Computed values

crystal & symmetry & system & method & remark & specific surface energy [J/m^2] & observed \\
\hline
orthorhombic K₄HfCS₆(010) surface & No. 44 & 17.0 Å thin film & LDA & doubtful: it includes the strain energy of another functional's geometry & 0.30 & - \\
Y4AgHg2In & R-3m & (11-20) surface, 5.2 Å film & r2SCAN+rVV10 & doubtful: it includes the strain energy of another functional's geometry & 1.18 & - \\
tetragonal Pb₅S₂Se₃(100) surface & No. 139 & 8.5 Å thin film & GGA-PBE & doubtful: it includes the strain energy of another functional's geometry & 0.25 & - \\
tetragonal PdNiGe(001) surface & No. 129 & 18.9 Å thin film & GGA-PBE & - & 1.03 & - \\
orthorhombic PtAuSn₈(100) surface & No. 21 & 12.9 Å thin film & optB86b-vdW & doubtful: it includes the strain energy of another functional's geometry & 0.80 & - \\
cubic HfW(110) surface & No. 221 & 14.0 Å thin film & GGA-PBE & doubtful: it includes the strain energy of another functional's geometry & 2.14 & - \\
tetragonal Hf₂Au(001) surface & No. 139 & 17.3 Å thin film & PW91 & doubtful: it includes the strain energy of another functional's geometry & 2.69 & - \\
tetragonal Hf₂CN(110) surface & No. 123 & 9.1 Å thin film & PET-OMAD-S (machine-learned potential) & - & 1.65 & - \\
orthorhombic Mo₃WSi₈(010) surface & No. 71 & 7.9 Å thin film & WC & doubtful: it includes the strain energy of another functional's geometry & 2.55 & - \\
rhombohedral In₃Al₂P₅(11-20) surface & No. 160 & 8.1 Å thin film & GGA-PBEsol & - & 0.73 & - \\
cubic ZnSe(110) surface & - & 10.0 Å thin film & revPBE+D3(BJ) & doubtful: it includes the strain energy of another functional's geometry & 0.67 & surface energy = 0.6 J/m² ((110) face, fracture energy, fracture experiments) \\
rhombohedral GaInAsBi(11-20) surface & No. 160 & 6.7 Å thin film & GGA-PBE & - & 0.38 & - \\
MoB4 & Immm & (110) surface, 7.6 Å film & GGA-PBE & doubtful: it includes the strain energy of another functional's geometry & 1.99 & - \\
trigonal In₂GaSb₃(11-20) surface & No. 156 & 9.0 Å thin film & PBE+D3(BJ) & doubtful: it includes the strain energy of another functional's geometry & 0.54 & - \\
monoclinic Zr₄TiC₅(100) surface & No. 12 & 9.5 Å thin film & PW91 & doubtful: it includes the strain energy of another functional's geometry & 3.68 & - \\
orthorhombic GaAlAs₂(110) surface & No. 31 & 7.2 Å thin film & GGA-PBEsol & - & 1.10 & - \\